First-principles data

compound	symmetry	system	functional	result
tetragonal TaPt(101)	P4/mmm	9.2 Å thick layer	LDA	vacuum work function 5.1 eV
cubic LaCe₃Ni₄Bi₄	P4̄3m	-	r²SCAN	net spin moment 0.2 μB per atom